Computed values

Compound & System & Theory & Remark & Activation barrier for moving 10 Å from the ground-state site [eV] \\
\hline
an extra Tl atom in fluorosilicate glass (SiOF) with 7% F & charge +1, mean over cells & HSE06 on r2SCAN geometries & not checked against measurements; the glass is a bond-switching model & 1.24 \\
Na atom dissolved interstitially in amorphous HfO$_{2}$ & charge +1, mean over cells & PBEsol on r2SCAN geometries & not checked against measurements; a learned potential made the glass; a lower path may be missing & 2.51 \\
an extra Sn atom in hydrogenated amorphous silicon carbide (SiC:H) with 42% H & charge 0, mean over cells & DD-PBE0 on r2SCAN geometries & not checked against measurements; the glass is a bond-switching model; a lower path may be missing & 2.84 \\
La atom dissolved interstitially in amorphous Y$_{2}$Si$_{2}$O$_{7}$ & charge +3, mean over cells & PBEsol on r2SCAN geometries & not checked against measurements; a learned potential made the glass; a lower path may be missing & 3.60 \\
Rh atom dissolved interstitially in amorphous Ge$_{2}$As$_{3}$Se$_{5}$ & charge 0, mean over cells & DD-PBE0 on r2SCAN geometries & not checked against measurements; a learned potential made the glass; charge or spin leaves the guest in some cells; the guest binds to a flaw of the glass in some cells; the glass settles at the lowest site, which raises the barrier & 1.58 \\
added Sn atom in a-Si:H (H content 10 at.%) & charge 0, mean over cells & PBEsol on r2SCAN geometries & not checked against measurements; a learned potential made the glass; a saddle is unconfirmed; a lower path may be missing; the glass settles at the lowest site, which raises the barrier & 2.28 \\
single Co impurity atom in glassy SiOₓ with x = 1.75 & charge +1, mean over cells & DD-PBE0 on r2SCAN geometries & not checked against measurements; the glass is a bond-switching model & 0.80 \\
an extra Ni atom in amorphous LaAlO3 & charge 0, mean over cells & r2SCAN & not checked against measurements; a learned potential made the glass & 1.81 \\
an extra Y atom in amorphous silicon oxycarbide with 9% C and no H & charge +1, mean over cells & DD-PBE0 on r2SCAN geometries & not checked against measurements; the glass is a bond-switching model; charge or spin leaves the guest in some cells; an electronic state is unsure; a lower path may be missing & 3.76 \\
additional Y atom in phosphosilicate glass (PSG) containing one P atom for every eight Si atoms & charge +1, mean over cells & HSE06 on r2SCAN geometries & not checked against measurements; the glass is a bond-switching model; a lower path may be missing & 4.94 \\
an extra Sn atom in amorphous Si2N2O & charge 0, mean over cells & PBEsol on r2SCAN geometries & not checked against measurements; a learned potential made the glass; the guest binds to a flaw of the glass in some cells; an electronic state is unsure & 4.08 \\
W atom dissolved interstitially in amorphous Si$_{3}$N$_{4}$ & charge +1, mean over cells & DD-PBE0 on r2SCAN geometries & not checked against measurements; a learned potential made the glass; charge or spin leaves the guest in some cells; an electronic state is unsure; a saddle is unconfirmed; the guest binds to a flaw of the glass in some cells; the glass settles at the lowest site, which raises the barrier & 5.01 \\